Computed values

DFT (LDA) gives a (101)-oriented film of MoNi (thickness ≈ 11 Å, indexed as {111} in the underlying cubic cell, Co substituted for the outermost Ni) a computed band gap of 0.0 eV. DFT-PBE predicts that Sc3Al2N5 (I4/mmm) has a volume of 10 Å³ per atom. HSE06@PBE predicts that the ZrSi₃O₈(100) surface (Cmmm, no. 65) (9.1 Å slab) has an ionization potential of 8.1 eV. DFT-PBE predicts that the V_Ir⁰ defect (site 2 of 2) in ZrTaIr₂Si₂ (Pmn2₁, no. 31) (24-atom supercell, elemental reference states) has a defect formation energy of 2.9 eV. DFT-PBE gives Sn substituting for Na in NaH (Fm-3m) (1 in 16) (remark: doubtful: it includes the strain energy of another functional's geometry) a substitution energy of 3.3 eV. DFT-r2SCAN gives the Pb_Ge defect in Ca₄GeN₄ (P2₁/c, no. 14) (1 of 4 replaced) (remark: doubtful: it includes the strain energy of another functional's geometry) a substitution energy of 3.3 eV. DFT (LDA) gives InGa5Al2Se8 (P3m1) a computed widest gap near the Fermi level of 0.685 eV and a computed gap between filled and empty levels of 0.685 eV. DFT-r2SCAN predicts that the V_O⁰ defect (next to 2 Zr) in Pb₂ZrTiO₆ (Pm, no. 6) (30-atom supercell) has a mean outward shift of the defect site's first shell of neighbours of 0.025 Å and a largest shift of a host atom of 0.144 Å. When In2O3 (Ia-3) is measured, the ionisation energy is 8.15 eV. DFT-PBE predicts that the corundum-type In₂O₃(10-11) surface (9.2 Å slab) has an ionization potential of 6.6 eV. revPBE gives the (001) surface of NaBiO2 (C2/c) (9.6 Å film) (remark: doubtful: it includes the strain energy of another functional's geometry) a surface energy of 0.3 J/m². DFT-PBEsol predicts that the rocksalt RbH(110) surface (Fm-3m, no. 225) (10.5 Å slab) has an electron affinity of 1.0 eV. PBE+D3(BJ) gives the ordered In₀.₂Ga₀.₈Sb(11-20) surface (R3m, no. 160) (8.9 Å slab) (remark: doubtful: it includes the strain energy of another functional's geometry) a surface energy of 0.6 J/m².